According to RPBE on rescaled rev-vdW-DF2 geometries, Ti_Si in IrSi(011) (Si-terminated, top-plane site) (axes b < a < c) (remark: the same calculation in rev-vdW-DF2 missed its lab check on pure metals; reference state: a whole plane shifted sideways, so it may depend on the slab's size) has a segregation energy (from the like site 4.5 Å deep, negative if this site is favored) of 0.01 eV.
At the HSE06 on r²SCAN geometries level, a Ga atom (bonded to 4 O at 1.82 to 1.89 Å) (the 2nd highest in coupling of 3 such) in amorphous oxide of Ga and Zn in the atomic ratio 1:1 (defect-free, quenched sample 1) (remark: such values missed their lab check; a learned potential made the glass) shows a quadrupole coupling C_Q of ⁷¹Ga of -16.0 MHz.